First-principles data

[PET-OMat-S (machine-learned potential)] Sc3ZnAl2 [P4/mmm]: formation enthalpy = -0.4 eV per atom
[HSE06] Sn4SiGe3 [P3m1] (remark: doubtful: it includes the strain energy of another functional's geometry): formation enthalpy = 0.1 eV per atom
[r2SCAN-L] Ge2Si7C3 [Cm] (remark: doubtful: it includes the strain energy of another functional's geometry): formation enthalpy = 0.3 eV per atom
[LAK] germylpotassium [P21/m]: formation enthalpy = -0.2 eV per atom